Simulation summary

| compound | space group | system | theory | remark | result |
|---|---|---|---|---|---|
| InGaZnO4 | P2/m | Ir on the Ga site, Ga and Zn ordered in rows, charge +1, spin 1/2, about Cs symmetry, nucleus: Ir with 5 O at 1.89 to 2.06 Å, part of the defect and with the most spin | PBEsol on HSE06 geometries | transition-metal guests' couplings missed their lab check; much of the isotropic part may be the PAW potential's error; the PAW potential made test molecules' isotropic parts too large; the orbital term is left out, and may be large; the isotropic part lacks core polarization | isotropic ¹⁹³Ir hyperfine coupling a -46.2 MHz |
| adsorbate-free hexagonal La2O3(0001) surface | - | reaction La* + 3 HCOOH(g) → La vacancy holding 3 H + La(HCOO)3(g) at a top La atom (originally bonded to 6 O), in-plane supercell area: 1.20 nm2 | RPBE//r2SCAN+rVV10 | r2SCAN+rVV10 missed its lab check on which materials etch | energy change of the overall reaction per etched atom -1.73 eV |
| bare W(110) surface | - | reaction Zr(NMe2)4 → C8H23N4Zr* + H* (by C-H scission; Zr(NMe2)4 = tetrakis(dimethylamido)zirconium) at a full inhibitor layer of (dimethylamino)trimethylsilane (bound by SiMe3(NMe2) → SiC5H14N* + ½ H2; 2.0 per nm²), 1.48 nm² periodic slab model | r2SCAN+rVV10 | an unconfirmed saddle; the inhibitors move aside, over an unknown barrier | Bader atomic charge of the C atom taking part in the reaction, at the transition state 0.31 e; Bader atomic charge of the H atom taking part in the reaction, at the transition state -0.28 e |
| gaseous SnMeI3⁺ | - | doublet, cation of: triiodo(methyl)tin | ωB97X-D3(BJ) | - | Sn–C separation 2.103 angstrom; center-to-ligand d_min(Sn–I) 2.570 angstrom; max. central atom-ligand distance d(Sn-I) 2.693 angstrom; smallest angle subtended at tin by its carbon and iodine neighbours 114 deg; largest ∠C–Sn–I 123 deg; smallest angle subtended at tin by two bonded iodine atoms 73 deg |